DFT results

RPBE on rescaled r2SCAN geometries run on cubic Ir (Fm-3m), self-supporting film (orientation (110), thickness 0.95 nm), thickness of 7 atomic planes finished: density of states at the Fermi level = 1.47 states/(eV atom)